DFT results

Calculations on an Ag atom occupying a Si lattice site (AgSi) (site 1 of 2) in 4H-SiC (2.78% Ag) with PBEsol+D3 (remark: doubtful) yield a net spin moment of the cell of 1.025 μB.
With r2SCAN+D3(BJ)-ATM, we obtain for a Sn atom occupying an In lattice site (SnIn) in InPO4 [I4_1/amd] (1 in 6) (remark: doubtful: the moment doesn't fit the electron count, so bands are partly filled on this k-mesh) a net spin moment of the cell of 0.778 μB and a largest spin moment on one atom of 0.273 μB.
With r2SCAN, we obtain for Ge substituting for Bi in SrBi2O6 [P-31m] (1 in 6) a net spin moment of the cell of 1 μB and a largest spin moment on one atom of 0.154 μB.
Calculations on a La atom occupying a Ba lattice site (LaBa) (site 2 of 2) in Ba2MnO3 [C2/c] (1 in 8) with PBEsol (remark: not the ground state) yield a net spin moment of the cell of 19 μB and a largest spin moment on one atom of 3.766 μB.